| formula | symmetry | case | functional | remark | result |
|---|---|---|---|---|---|
| OsAl | Pm-3m | He trapped at a vacancy of Os, He next to 8 Al and 6 Os | r²SCAN | - | shortest He-Al distance 2.62 Å; shortest He-Os distance 3.04 Å; distance of He from the nearest ideal Os site (a vacated one) 0.00 Å |
| corundum (aluminium oxide) | - | Ni_{i} defect, charge +1, spin 1/2, about Ci symmetry, nucleus: Ni with 6 O at 2.01 to 2.13 Å and 2 Al at 2.18 Å, part of the defect and with the most spin | PBEsol on HSE06 geometries | transition-metal guests' couplings missed their lab check; much of the isotropic part may be the PAW potential's error; the orbital term is left out, and may be large | isotropic ⁶¹Ni hyperfine coupling a 66.2 MHz |
| GaAs (gallium(III) arsenide) | - | Mg_{Ga}–N_{As} center, in its lowest form at each charge | DD-r²SCAN | - | lowest principal value of the elastic dipole (positive if it expands the crystal) (charge -1, Fermi level at the valence band top) -12.0 eV; middle principal value of the elastic dipole (positive if it expands the crystal) (charge -1, Fermi level at the valence band top) -12.0 eV; highest principal value of the elastic dipole (positive if it expands the crystal) (charge -1, Fermi level at the valence band top) -9.0 eV |
| α-AlF3(11-20) surface | - | reaction Al* + 3 F* + 2 C2H6(g) → Al vacancy + AlF(C2H5)2(g) + 2 HF(g) at a top Al atom (originally bonded to 5 F), 1.39 nm² cell | RPBE//r²SCAN+rVV10 | r2SCAN+rVV10 missed its lab check on which materials etch | overall reaction energy per atom removed 6.03 eV |
| AlN (aluminum nitride) | P6_3mc | As on N's site at the threading edge (a-type) dislocation, Burgers vector 1/3⟨11-20⟩, line along [0001], glide plane (1-100), core structure: 4 ring, one defect per 10.0 Å of line | r²SCAN | not checked against measurements | transition level above the bulk valence band (+2/0, at the core) 1.36 eV; transition level above the bulk valence band (0/-1, at the core) 3.04 eV; transition level above the bulk valence band (+2/+1, in the bulk) 0.06 eV; transition level above the bulk valence band (+1/0, in the bulk) 0.73 eV |
| non-crystalline In-Zn oxide of metal composition In:Zn = 2:1 | - | In atom (bonded to 5 O; 3.00 Å from the defect) at interstitial H (charge -1; as a hydroxyl; nearest metals Zn at 2.4 Å, In at 2.8 Å, In at 2.9 Å, In at 3.0 Å and In at 3.1 Å) | HSE06 on r²SCAN geometries | such values missed their lab check, which had only other elements; a learned potential made the glass; metals trap two of the electrons, and in HSE06 such forms are almost never as stable as charge +1 | quadrupole coupling C_Q of ¹¹⁵In 402 MHz |
| Ir atom dissolved interstitially in amorphous ZrO2 | - | charge 0, mean over cells' lowest sites | r²SCAN+rVV10 on r²SCAN geometries | not checked against measurements; a learned potential made the glass | solution energy (against bulk Ir) 3.23 eV; solution energy (against a free Ir atom) -4.35 eV |
| InP (indium(III) phosphide) | - | Mg_{In}–P_{In} center, charge +1, Cs symmetry, local vibrational mode: the 5th highest of 12 found about its light atoms | r²SCAN | further local modes may be missing; may lie within the host's longitudinal optical band | harmonic wavenumber 360 cm-1; harmonic wavenumber (²⁶Mg in place of ²⁴Mg at the defect's Mg) 356 cm-1 |
| hydroxylated monoclinic HfO2(-111), with 2.3 terminal OH and 2.3 bridging OH per nm² | - | surface Hf atom (bonded to 6 O, and to Br of the adsorbate; 1.8 Å below the adsorbate-free surface's top heavy atom) beside the adsorbed product of the step O-HfBr3* + H2O → O-HfBr2(OH)* + HBr (earlier: HfBr4 binds at O-H and loses Br as HBr), coverage 0.76 per nm² | HSE06 ΔSCF on r²SCAN+rVV10 geometries | its lab check passed, but had no case like this; the product may have lower forms; less sure for a transition metal in a compound | core-level Hf 4f7/2 binding-energy shift (relative to the substrate's own line) 0.14 eV |
| non-crystalline In-Ga oxide of metal composition In:Ga = 2:1 | - | In atom (neighbours O at 2.06, 2.25, 2.27, 2.43 and 2.48 Å; H at 2.16 Å; nearest metal Ga at 2.99 Å; 1.9 Å from the defect) with the most spin in its sphere at an O vacancy with one H 2.7 Å away (charge 0; as H on metal; the missing O was bonded to 2 In and 2 Ga; the metals nearest to the vacant site are In at 1.9 Å, Ga at 2.1 Å, In at 2.2 Å, Ga at 2.5 Å and Ga at 3.6 Å) | r²SCAN | a learned potential made the glass; this form is never the stable one in HSE06 | net s spin on the atom (in its PAW sphere) 0.100 electrons; net p spin on the atom (in its PAW sphere) 0.060 electrons; net d spin on the atom (in its PAW sphere) 0.006 electrons |
| initially bare amorphous InGaZnO4, then modified (O replaced by 2 Cl: 0.9 per nm²) | - | recoil ejection of ZnCl from the surface, kick along the outward normal to the group ZnCl as a whole with ligands that it shared with its neighbours, which has 2 Zn-O, 1 Zn-Cl and 1 Cl-Zn bonds to the surface and whose Zn lies 1.37 Å below the highest atom, 1.16 nm² cell at 0 K, one trajectory after a recoil of 12.04 eV | r²SCAN molecular dynamics | a learned potential made the glass | greatest force pulling the ZnCl back 2.89 eV/Å; rise of the ZnCl at the greatest force 2.64 Å; angle of its flight from the normal (as the ZnCl comes clear) 44 degrees; kinetic energy of its lateral motion (as the ZnCl comes clear) 1.38 eV; kinetic energy of its rotation and vibration (as the ZnCl comes clear) 0.62 eV; kinetic energy of the slab (as the ZnCl comes clear) 1.08 eV |
| product complex of the gas-phase protolysis Ru(acac)3 + HI → Ru(acac)2I + Hacac | - | doublet; Hacac: acetylacetone (enol), acac: acetylacetonate | ωB97X-D3(BJ) | - | entropy at 298 K and 1 bar relative to the separated reactants -139.6 J/(mol K); total Hirshfeld charge on the first reactant's atoms 0.18 e; net spin population on the first reactant's atoms 0.95 |
| short-circuited Pt(001)/PbZr0.5Ti0.5O3(001)/Pt(001) capacitor with a tetragonal P4mm film | - | 16 cation planes thick, ending in (Zr,Ti)O2 below and PbO above, ordered alloy, fcc Pt strained to fit the film, abrupt single-domain model, polarized away from the top interface | r²SCAN+rVV10 | the same calculation in HSE06 missed its lab check | electron barrier (interface that the polarization points away from) 2.02 eV; electron barrier (interface that the polarization points toward) 0.94 eV; hole barrier (interface that the polarization points away from) 0.80 eV; hole barrier (interface that the polarization points toward) 1.88 eV |
| Ta (tantalum metal) | Im-3m | Br_{i} defect, most stable site, Br next to 6 Ta, Br taken from HBr with release of H2 | r²SCAN+rVV10 on rescaled r²SCAN geometries | not checked against measurements | solution energy (without zero-point energy) 4.12 eV; solution energy (with zero-point energy from r2SCAN) 4.14 eV |
| β-Si3N4(0001) with 6.0 NH2 and 6.0 NH per nm² | - | reaction N-AlEt2* + NH3 + NH3 → N-AlEt(NH2)* + C2H6 + NH3 (co-reactant's ligand exchange; following N-H* + AlEt3 → N-AlEt2* + C2H6; the grafted Al is bonded to one N and two NH2 of the surface), 1.50 nm² cell | HSE06-D3(BJ)//r²SCAN+rVV10 with a ωB97M-V cluster correction | r2SCAN+rVV10 missed its lab check on barriers | transition-state energy (relative to the separated reactants) 0.32 eV; reverse barrier (from the adsorbed products) 1.38 eV |
| amorphous indium gallium zinc oxide with an atomic ratio of In:Ga:Zn = 2:1:3 | - | O atom (bonded to 2 In and 2 Zn; 3.29 Å from the defect) at an O vacancy holding one H (charge +1; as H on metal; the missing O was bonded to 2 In and 2 Zn; nearest metals Zn at 1.8 Å, In at 2.0 Å, In at 2.5 Å, Zn at 2.7 Å and In at 3.5 Å) | r²SCAN | such values missed their lab check; a learned potential made the glass; the sign means little, as η is near 1 | quadrupole coupling C_Q of ¹⁷O -1.77 MHz; field-gradient asymmetry η 0.98 |
| bare anatase-phase TiO2 (101) substrate | - | surface Ti atom (bonded to 5 O, and to C of the adsorbate; 0.7 Å below the adsorbate-free surface's top heavy atom) beside intact adsorbed AlMe3, coverage 0.86 per nm² | r²SCAN on r²SCAN+rVV10 geometries | less sure, as electrons probably drifted into a level that the hole pulls down | Bader charge of Ti (with the core hole, counting its charge) 2.01 e |
| GaN (0001) terminated by OH on 75% of the top Ga sites and H2O on the other 25% | - | reaction O-H* + AlMe3 → O-AlMe2* + CH4 (first ligand exchange), 1.05 nm² cell | r²SCAN+rVV10 | the polar slab has an unscreened field | Bader charge of the reacting H atom at the transition state 0.50 e; Bader charge of the reacting Al atom at the transition state 2.44 e; Bader charge of the reacting C atom at the transition state -0.64 e |
| Zr_Si defect 3.0 Å beneath the Co/Si-terminated (100) surface of CoSi | - | - | rev-vdW-DF2 | this method missed its lab check on pure metals | segregation energy (from the like site 4.4 Å deep, negative if this site is favored) -0.17 eV |
| initially bare tetragonal SrTiO3(001), SrO-ended, after replacing 7.4 O per nm² by S | - | 1.21 nm² cell | r²SCAN+rVV10 | a rebuilt layer, which a real surface needn't reach; from a provisional projection | mean ICOHP of the intact back bonds to O before the modification (surface Sr bonded to 4 S of the added atoms) -0.56 eV; mean ICOHP of the intact back bonds to O after the modification (surface Sr bonded to 4 S of the added atoms) -0.44 eV |
| amorphous indium gallium zinc oxide with an atomic ratio of In:Ga:Zn = 3:2:1 | - | O atom (neighbours Ga at 1.94 Å (which has 5 O), Ga at 1.96 Å (4 O), In at 2.20 Å (4 O), In at 2.54 Å (6 O); 2.74 Å from the defect) at an O vacancy with one H 2.8 Å away (charge 0; as H on metal; the missing O was bonded to 1 In, 1 Ga and 2 Zn; the metals nearest to the vacant site are Ga at 2.0 Å, In at 2.0 Å, Zn at 2.2 Å, Zn at 2.5 Å and In at 3.6 Å) | r²SCAN | not checked against measurements; a learned potential made the glass; it may ionize in a larger cell; this form is never the stable one in HSE06 | isotropic ¹⁷O hyperfine coupling -115 MHz; principal ¹⁷O hyperfine value (smallest in size) -99.0 MHz; principal ¹⁷O hyperfine value (middle in size) -99.0 MHz; principal ¹⁷O hyperfine value (largest in size) -148 MHz |
| hexagonal lanthanum(III) oxide | - | Al_{La}–Hf_{La} center, in its lowest form at each charge | HSE06 | not checked against measurements | change in formation energy at a hydrostatic volume change of -1.5% (charge -1, Fermi level at the valence band top) -75 meV; change in formation energy at a hydrostatic volume change of +1.5% (charge -1, Fermi level at the valence band top) 37 meV; change in formation energy at -2% biaxial strain in the (001) plane (charge -1, Fermi level at the valence band top) -534 meV; change in formation energy at +2% biaxial strain in the (001) plane (charge -1, Fermi level at the valence band top) 233 meV; change in formation energy at -1% strain under uniaxial stress along [100] in the most favourable orientation (charge -1, Fermi level at the valence band top) -108 meV; change in formation energy at +1% strain under uniaxial stress along [100] in the most favourable orientation (charge -1, Fermi level at the valence band top) -57 meV |
| amorphous In-Ga-Zn oxide (In:Ga:Zn = 1:4:1) | - | H atom (neighbours Ga at 1.57 Å (which has 4 O); nearest O at 2.52 and 2.61 Å) at an O vacancy with one H 2.6 Å away (charge -1; as H on metal; the missing O was bonded to 1 In and 2 Ga; the metals nearest to the vacant site are Ga at 1.4 Å, In at 1.9 Å, Ga at 2.1 Å, Zn at 3.1 Å and Ga at 3.4 Å) | LAK on r²SCAN geometries | such values missed their lab check, which had only other elements; a learned potential made the glass; metals trap two of the electrons, and in HSE06 such forms are almost never as stable as charge +1 | quadrupole coupling C_Q of ²H 0.072 MHz; field-gradient asymmetry η 0.12 |
| reaction Ni(CH2CHCH2)(Cp)* → Ni(Cp)* + CH2CHCH2* on Ni-terminated δ-Ni2Si(100) (axes b < a < c) precovered with 2.9 N(CH3)2 per nm² | - | 1.05 nm² cell | r²SCAN+rVV10//rev-vdW-DF2 | the same calculation in rev-vdW-DF2 missed its lab check on clean surfaces' barriers; the layer rearranges into a higher form than its reference, and a lower one may exist; an adsorbate's ring lies on the surface, and has nearly left its metal; the surface itself rearranges | activation barrier from the adsorbed reactant 0.82 eV |
| a single Mg adatom on monolayer 1T-ZrS2 | - | - | transition-state theory on r²SCAN+rVV10 | this method missed its lab check on barriers; may depend on the cell and k-mesh | rate per path of hopping in the easiest direction (25 °C) 6.2 s⁻¹; rate per path of hopping in the easiest direction (100 °C) 1600 s⁻¹; rate per path of hopping in the easiest direction (250 °C) 900000 s⁻¹; rate per path of hopping in the easiest direction (400 °C) 3e+07 s⁻¹ |
| Si (silicon) | - | Bi_{Si}–V_{Si} center, charge -1, spin 1, about C3v symmetry, nucleus: Si with 4 Si at 2.36 to 2.37 Å, 2.36 Å from the atom with the most spin, mean of 6 alike | r²SCAN on HSE06 geometries | - | net spin on the atom (in its Voronoi cell) 0.035 electrons |
| gaseous MgCpCl⁻ | - | doublet, anion of: chloro(cyclopentadienyl)magnesium | ωB97X-D3(BJ) | - | shortest Mg-C distance (center to ligand) 2.415 Å; longest Mg-C distance (center to ligand) 2.536 Å; Mg-Cl distance 2.342 Å; Cl-Mg-Cp angle 124 degrees |
| bare Cu(100) | - | surface Cu atom (bonded to 8 Cu, and to Cl of the adsorbate; 0.1 Å above the adsorbate-free surface's top heavy atom; one of 5 alike) beside reacted SiH2Cl2 (split into ClH2Si (on Cu) and Cl (on Cu)), coverage 0.99 per nm² | PBEsol ΔSCF on r²SCAN+rVV10 geometries | its lab check passed, but had no case like this; other products may be lower | core-level Cu 2p3/2 binding energy (from the Fermi level, calibrated to one measured line) 932.52 eV; core-level Cu 2p3/2 binding-energy shift (relative to the substrate's own line) -0.29 eV |
| gaseous IrO2 | - | name: iridium dioxide | binary-encounter-Bethe (BEB) theory on G0W0 levels//ωB97X-D3(BJ) | not checked against measurements | total electron-impact ionization cross section at 100 eV 8.43 Å²; total electron-impact ionization cross section at 200 eV 7.15 Å²; total electron-impact ionization cross section at 500 eV 4.45 Å²; total electron-impact ionization cross section at 1000 eV 2.76 Å² |
| O dangling bond (backed by two Hf) with Cl in place of the O near the interface of amorphous HfO2 on monolayer MoS2 | - | 1.2 Å into the amorphous HfO2 from interface 1 | HSE06+D3(BJ) | one site in one model; not checked against measurements | passivation reaction energy (negative if exothermic) exchanging atoms with Cl2 molecules and O2 molecules (Fermi level at mid-gap of monolayer MoS2) -0.54 eV |
| N out-diffusion at the Si-terminated tetragonal WSi2(112) surface | - | the most weakly bound atom of an adsorbed layer of 9.7 N atoms/nm² (8 per cell), with the others left on the surface, from its most stable site up to 2.15 Å deep to that on the surface | BEEF-vdW + harmonic transition-state theory on rescaled rev-vdW-DF2 geometries and vibrations | not checked against measurements; the layer reconstructs the surface, and other reconstructions may be lower; the highest saddle may be that of a move along the surface | log10 of the rate constant in s⁻¹ (200 °C) 3.3; log10 of the rate constant in s⁻¹ (300 °C) 5.1; log10 of the rate constant in s⁻¹ (400 °C) 6.3 |
| Ni(TMEDA)Cl2 + SiH(CH3)3 → NiH(TMEDA)Cl + SiCl(CH3)3 (ligand exchange, gas phase) | - | tmeda: tetramethylethylenediamine | ωB97M-V//ωB97X-D3(BJ) | not checked against measurements | activation enthalpy at 298 K (from separated reactants, triplet path) 81.1 kJ/mol |